[r2SCAN meta-GGA] amorphous form of InGaZnO4, O atom (bonded to 1 In and 2 Ga; 2.71 Å from the defect) at interstitial H (charge -1; as a hydroxyl; nearest metals Ga at 2.2 Å, Zn at 2.4 Å, Ga at 2.4 Å, In at 2.9 Å and Ga at 3.0 Å) (remark: such values missed their lab check; a learned potential made the glass; metals trap two of the electrons, and in HSE06 such forms are almost never as stable as charge +1; includes a lasting rearrangement of the glass): ¹⁷O QCC (C_Q) = 4.32 MHz, asymmetry parameter of the nuclear quadrupole interaction = 0.41